LaScAl2 (Fm-3m) was studied in DFT-HSE06, where its DOS within ~0.4 eV of EF equals 0.339 states/eV per atom.
Within DFT-PBEsol, aluminum at the copper position (Al_Cu) in Ba2CuO3 (Immm) (1/5 substitution) (remark: doubtful: the average over energy may be far from the value at the Fermi level itself, and can even change the other way) is found to have a DOS within ~0.4 eV of EF of 0.115 states/eV per atom.
IrRh6Pd (P4/mmm) was studied in DFT-PBEsol, where its DOS within ~0.4 eV of EF equals 1.286 states/eV per atom.
Gold at the nickel position (Au_Ni) in La4Pt3Ni (Pmm2) (1/4 substitution) was studied in DFT-r2SCAN (remark: doubtful: the average over energy may be far from the value at the Fermi level itself, and can even change the other way), where its DOS within ~0.4 eV of EF equals 0.737 states/eV per atom.
A neutral Ti-on-Al antisite (next to 6 Al, 3 Nb and 3 Ti) in Ti5NbAl2C4 (P3m1) (48-atom cell) was studied in DFT-PBEsol, where its DOS within ~0.4 eV of EF equals 0.399 states/eV per atom.
YRh2Bi2 (Pmmn) was studied in MS1, where its DOS within ~0.4 eV of EF equals 0.562 states/eV per atom.
Zirconium at the vanadium position (Zr_V) in corundum-type V2O3 (R-3c) (1/16 substitution) was studied in DFT-r2SCAN, where its DOS within ~0.4 eV of EF equals 0.437 states/eV per atom, its spin polarisation of the electronic states near the Fermi level equals 99.36 %, its total magnetic moment per cell equals 31 Bohr magnetons and its largest single-site spin moment (m_max) equals 1.723 Bohr magnetons.
Palladium at the hafnium position (Pd_Hf) in rock-salt HfC (Pd doping level: 6.25%) was studied in HSEsol, where its DOS within ~0.4 eV of EF equals 0.094 states/eV per atom.
Within DFT-r2SCAN, zirconium at the scandium position (Zr_Sc) (site 2 of 3) in Sc8C5 (C2/m) (1/16 substitution) is found to have a DOS within ~0.4 eV of EF of 0.562 states/eV per atom.
Iron at the iridium position (Fe_Ir) (4-fold site) in Hf3Ir5B2 (P4/mbm) (1/20 substitution) was studied in DFT-HSE06, where its DOS within ~0.4 eV of EF equals 0.199 states/eV per atom.
Rh4Cu5 (I4/mmm) was studied in MS1, where its DOS within ~0.4 eV of EF equals 1.039 states/eV per atom.
Lead at the aluminum position (Pb_Al) (3-fold site) in IrAl3 (P63/mmc) (Pb doping level: 1.85%) was studied in HISS, where its DOS within ~0.4 eV of EF equals 0.104 states/eV per atom.
Within MS-B86bl, silver at the platinum position (Ag_Pt) (next to 12 Pt) in Pt7Pd (Fm-3m) (1/28 substitution) is found to have a DOS within ~0.4 eV of EF of 1.486 states/eV per atom.
A neutral N interstitial in Fe7Pt (Im-3m) (32-atom cell) was studied in GAM, where its DOS within ~0.4 eV of EF equals 0.641 states/eV per atom, its spin polarisation of the electronic states near the Fermi level equals -51.52 %, its total magnetic moment per cell equals 80.79 Bohr magnetons and its largest single-site spin moment (m_max) equals 2.877 Bohr magnetons.
Within optPBE-vdW, cobalt at the magnesium position (Co_Mg) in Mg6Si2N (Fm-3m) (1/48 substitution) is found to have a DOS within ~0.4 eV of EF of 0.374 states/eV per atom, a spin polarisation of the electronic states near the Fermi level of -2.10 %, a total magnetic moment per cell of 1.299 Bohr magnetons and a largest single-site spin moment (m_max) of 1.040 Bohr magnetons.
Within DFT-PBEsol, cadmium at the zinc position (Cd_Zn) in antiperovskite Co3ZnC (Cd doping level: 12.5%) is found to have a DOS within ~0.4 eV of EF of 0.989 states/eV per atom, a spin polarisation of the electronic states near the Fermi level of -28.00 %, a total magnetic moment per cell of 8.076 Bohr magnetons and a largest single-site spin moment (m_max) of 0.372 Bohr magnetons.
Within r2SCAN+SOC, Cd substituting for Au (5-fold site) in Ba2Au3CuAs4 (C222) (1 in 9) is found to have a DOS within ~0.4 eV of EF of 0.344 states/eV per atom.
TaIr (Pmma) was studied in DFT-r2SCAN, where its DOS within ~0.4 eV of EF equals 0.731 states/eV per atom.
Silver at the platinum position (Ag_Pt) (next to 4 Mg and 8 Pt) in MgPt3 (Cmmm) (Ag doping level: 4.17%) was studied in HISS, where its DOS within ~0.4 eV of EF equals 0.451 states/eV per atom.
Within DFT (LDA), a neutral nitrogen interstitial (N_i) in MgAg6Al (P-6m2) (periodic cell with 24 atoms) is found to have a DOS within ~0.4 eV of EF of 0.278 states/eV per atom.
Titanium at the zirconium position (Ti_Zr) in Sc2ZrS3 (P63/mmc) (1/6 substitution) was studied in DFT-r2SCAN, where its DOS within ~0.4 eV of EF equals 0.465 states/eV per atom.
A neutral zinc vacancy defect (Vac_Zn) in CuZnRhO4 (Imma) (periodic cell with 28 atoms) was studied in DFT-r2SCAN, where its DOS within ~0.4 eV of EF equals 0.626 states/eV per atom.
Mg2FeGa3 (P63/mmc) was studied in HISS, where its DOS within ~0.4 eV of EF equals 0.223 states/eV per atom, its spin polarisation of the electronic states near the Fermi level equals -10.06 % and its largest single-site spin moment (m_max) equals 2.774 Bohr magnetons.
Silver at the bismuth position (Ag_Bi) in Au5CuBi (P4/mmm) (1/4 substitution) was studied in r2SCAN+SOC, where its DOS within ~0.4 eV of EF equals 0.327 states/eV per atom.
Within BEEF-vdW, tin at the aluminum position (Sn_Al) (11-fold site) in Pt2Al3 (P-3m1) (1/27 substitution) is found to have a DOS within ~0.4 eV of EF of 0.196 states/eV per atom.
Within AM05, CrB-type ScSi is found to have a DOS within ~0.4 eV of EF of 0.536 states/eV per atom.
A neutral zirconium vacancy defect (Vac_Zr) in Zr2Sn (I4/mcm) (periodic cell with 24 atoms) was studied in HSE03, where its DOS within ~0.4 eV of EF equals 0.542 states/eV per atom.
Within DFT-PBEsol, a neutral aluminum vacancy defect (Vac_Al) (next to 5 Al, 5 Cu and 2 Ir) in MoIr4Cu3Al4 (C2) (periodic cell with 36 atoms) is found to have a DOS within ~0.4 eV of EF of 0.537 states/eV per atom.
A neutral barium-on-gold antisite defect (Ba_Au) (8-fold site) in BaAu3Si (C2/m) (periodic cell with 30 atoms) was studied in DFT-PBEsol, where its DOS within ~0.4 eV of EF equals 0.413 states/eV per atom.
A neutral selenium self-interstitial (Se_i) in Y8P3Se4S (R-3m) (periodic cell with 32 atoms) was studied in DFT-HSE06, where its DOS within ~0.4 eV of EF equals 0.275 states/eV per atom.
Within DFT-PBEsol, Sr4RhAg (C2/c) is found to have a DOS within ~0.4 eV of EF of 0.605 states/eV per atom, a G_Hill of 10.39 GPa, an isotropic Young's modulus in the Voigt–Reuss–Hill (VRH) scheme of 27.28 GPa, a Poisson's ratio νH in the Hill approximation of 0.313, a polycrystalline longitudinal sound velocity of 2.875 km/s and a speed of sound (shear waves, polycrystal) of 1.500 km/s.
Within TM, Hf2RhNiCu2Al2 (P-4m2) is found to have a DOS within ~0.4 eV of EF of 0.514 states/eV per atom.